DFT results

otherwise hydrogen-covered silicon (110) face, band of the Si-H stretch of SiH3 bonded to Ge (2 modes per cell) at the reacting site after the step SiH4(g) → SiH3* + H* (at two bonded surface atoms (bare Ge and bare Ge)), computational cell 1.3 nm² in area by rev-vdW-DF2 (remark: the product may have lower forms) => intensity-weighted mean harmonic frequency 2137 1/cm